Computed values

Within r2SCAN, CaRhAsF in P4/nmm, no. 129 is found to have a volume of 16.5 Å³ per atom.

Within r2SCAN, BiGaO3 in P63 is found to have a net magnetic moment of 0.00 μB per atom.

HgZn in P4/mmm was studied in r2SCAN, where its net magnetic moment equals 0.00 μB per atom.

Within r2SCAN, Bi₂CdSnO₆ in Pc, no. 7 is found to have a volume of 14.2 Å³ per atom.